DFT results

Q: What does r2SCAN give for a (11-20)-oriented surface of hexagonal Gd2O2S in P-3m1, No. 164 (3.8 Å thick)?
A: The total magnetic moment per atom is 2.80 Bohr magnetons per atom.

Q: What does BLYP give for the (11-20) surface of AlB2-type CrB2 in P6/mmm (7.4 Å film)?
A: The total magnetic moment per atom is 0.12 Bohr magnetons per atom.

Q: What does LDA give for a (10-10) film of Zr6VGa2 (about 13 Å thick (on the ordered crystal's own axes), with Al for the outermost Ga) (remark: doubtful)?
A: The total magnetic moment per atom is 0.00 Bohr magnetons per atom.

Task: estimate the HSE12s result for a (10-10)-oriented surface of Cu3Ag2Co in P-3m1, No. 164 (9.2 Å thick) (remark: doubtful: the cells may be in different spin or electronic states, so their differences needn't come from the stated change).
Answer: total magnetic moment per atom 0.36 Bohr magnetons per atom

Q: What does PBEsol give for Ni3Fe7 in C2/m, No. 12?
A: The total magnetic moment per atom is 1.73 Bohr magnetons per atom.
Experimentally, Fe0.7Ni0.3 (alloy) has a saturation moment per atom of 2.272 μB (2 K, mean moment, mainly bcc with minor fcc before annealing).

Q: What does r2SCAN give for Pt3NiPd8Co4 in R3m, No. 160?
A: The total magnetic moment per atom is 0.78 Bohr magnetons per atom.

Task: estimate the PBEsol result for a (1 0 0)-oriented surface of Co3RhMn4 in I4/mmm, No. 139 (6.1 Å thick).
Answer: total magnetic moment per atom 1.97 Bohr magnetons per atom

Task: estimate the r2SCAN result for the (100) surface of Fe2Ni5 in C2/m (5.0 Å film).
Answer: total magnetic moment per atom 1.41 Bohr magnetons per atom

Q: What does PBEsol give for the (10-10) surface of MnPdS2 in R-3m (3.6 Å film)?
A: The total magnetic moment per atom is 0.53 Bohr magnetons per atom.

Q: What does HSE06 give for Ni3Pt5Fe2 in P4/mmm, No. 123?
A: The total magnetic moment per atom is 1.19 Bohr magnetons per atom.

Task: estimate the LDA result for a (1 1 0)-oriented surface of L10 NiCo (6.9 Å thick).
Answer: total magnetic moment per atom 1.18 Bohr magnetons per atom

Task: estimate the BEEF-vdW result for a (100) surface slab of RuCr4 (approximately 10 Å thick, {210} in cubic notation, with tantalum replacing the outermost chromium) (remark: doubtful).
Answer: total magnetic moment per atom 0.11 Bohr magnetons per atom